{"formula": "CeTa3O9 (cerium tantalum oxide)", "sg": "C2/m", "xc": "DFT-HSE06", "calculated Eg (direct) [eV]": 2.59}
{"formula": "HgSH", "sg": "P2_1/c", "xc": "DFT-HSE06", "calculated Eg (direct) [eV]": 2.69, "calculated band gap with SOC [eV]": 2.44, "calculated minimum direct band gap with spin-orbit coupling [eV]": 2.71}
{"formula": "NaMnBr3 (sodium manganese bromide)", "sg": "Ama2", "xc": "DFT-HSE06", "calculated Eg (direct) [eV]": 4.89}
{"formula": "CsAgNpCl6 (cesium silver neptunium chloride)", "sg": "Imma", "xc": "r2SCAN+U", "calculated Eg (direct) [eV]": 1.24, "calculated band gap with SOC [eV]": 1.21}